cubic MgCr2Se4 in No. 227
functional: HSE06 with independent particles, at long wavelengths
static birefringence Δn (HSE06, IPA): 0.000
HSE06 independent-particle refractive index in the long-wavelength limit: 2.74